DFT results

Cd1 Mn1 O7 V2 (No. 5); DFT (PBEsol) (remark: not the ground state; doubtful: it includes the strain energy of another functional's geometry); energy of mixing from Mn2V2O7 and Cd2V2O7 in the C2/m structure 7.342 meV/atom